Crystal	Space group	Case	Functional	Remark	Result
NbTa4Ti	No. 216	on the lattice of TiNbCr4	LDA (VWN)	-	near-Fermi-level density of states (DOS, window half-width ≈ 0.2 eV) 0.854 states/eV per atom
TeTi5	No. 65	at 4 GPa	HSE06	-	near-Fermi-level density of states (DOS, window half-width ≈ 0.2 eV) 0.677 states/eV per atom
AuLi	No. 198	-	HSE06	-	near-Fermi-level density of states (DOS, window half-width ≈ 0.2 eV) 0.213 states/eV per atom
Cu2GeZr	No. 225	-	rMS-RPBEl	-	near-Fermi-level density of states (DOS, window half-width ≈ 0.2 eV) 0.372 states/eV per atom; mean Fermi velocity ⟨vF⟩ 5.495 10⁵ m/s
ZrV2S4Se2	P-3m1	-0.75% biaxial strain in the (0001) plane	rVV10+SOC	-	near-Fermi-level density of states (DOS, window half-width ≈ 0.2 eV) 0.417 states/eV per atom; max. atomic spin moment ms 1.129 μB; largest single-atom μ_orb (magnitude) 0.013 μB
In3PdZn4	No. 123	-	r2SCAN+D3(BJ)-ATM+SOC	-	near-Fermi-level density of states (DOS, window half-width ≈ 0.2 eV) 0.292 states/eV per atom
CuRhSi2Y	No. 119	-	HSE06	-	near-Fermi-level density of states (DOS, window half-width ≈ 0.2 eV) 0.461 states/eV per atom; GH 65.54 GPa; isotropic Young's modulus in the Voigt–Reuss–Hill (VRH) scheme 170.3 GPa; c11 220.9 GPa; c12 74.65 GPa; c13 113.6 GPa
discandium carbide	No. 164	+1% biaxial strain in the (0001) plane	LDA	-	near-Fermi-level density of states (DOS, window half-width ≈ 0.2 eV) 0.979 states/eV per atom; mean Fermi velocity ⟨vF⟩ 2.054 10⁵ m/s; E(ε) − E(0) 3.170 meV per atom; average in-plane stress (tensile positive) 2.436 GPa
ordered In0.5Al0.5S	No. 140	-	WC	-	near-Fermi-level density of states (DOS, window half-width ≈ 0.2 eV) 0.068 states/eV per atom
OSc4	No. 221	-	HSE06	doubtful	near-Fermi-level density of states (DOS, window half-width ≈ 0.2 eV) 1.325 states/eV per atom
TiTa2W3	P4/mmm	-	LDA (VWN)	-	near-Fermi-level density of states (DOS, window half-width ≈ 0.2 eV) 1.060 states/eV per atom
Ge2MgSrZn2	No. 164	-2.4% biaxial strain in the (0001) plane	r2SCAN	-	near-Fermi-level density of states (DOS, window half-width ≈ 0.2 eV) 0.114 states/eV per atom; E(ε) − E(0) 13.51 meV per atom; average in-plane stress (tensile positive) -4.472 GPa
Au5Mn	No. 65	-	PBEsol	-	near-Fermi-level density of states (DOS, window half-width ≈ 0.2 eV) 0.390 states/eV per atom; spin polarisation near the Fermi level -21.98 %; GH 30.56 GPa; isotropic Young's modulus in the Voigt–Reuss–Hill (VRH) scheme 86.27 GPa; max. atomic spin moment ms 4.123 μB; Poisson's ratio (Hill) 0.412
Ca2PdSn3	No. 8	-	PBEsol	-	near-Fermi-level density of states (DOS, window half-width ≈ 0.2 eV) 0.460 states/eV per atom; GH 25.37 GPa; isotropic Young's modulus in the Voigt–Reuss–Hill (VRH) scheme 66.29 GPa; direction-averaged ωp 3.191 eV; ⟨ρλ⟩ (orientational average) 25.21 10⁻¹⁶ Ω m²; Poisson's ratio (Hill) 0.306
VTaP2	P-3m1	on the lattice of VWP2	r2SCAN+SOC	-	near-Fermi-level density of states (DOS, window half-width ≈ 0.2 eV) 0.431 states/eV per atom
BrDyS	No. 59	-	LDA	-	near-Fermi-level density of states (DOS, window half-width ≈ 0.2 eV) 5.294 states/eV per atom; spin polarisation near the Fermi level -100 %; max. atomic spin moment ms 4.803 μB